GGA-PBEsol run on SrRuO3 in Imma, -3% biaxial strain in the (001) plane finished: longest center-to-vertex distance in the Sr coordination polyhedron = 2.518 Å, strain perpendicular to the (001) plane = 2.639 %
SevenNet-l3i5 (machine-learned potential) run on monoclinic BaCaHf2O6 in Pm (remark: without LO-TO splitting) finished: maximum zone-center phonon frequency (no LO-TO splitting) = 785 cm⁻¹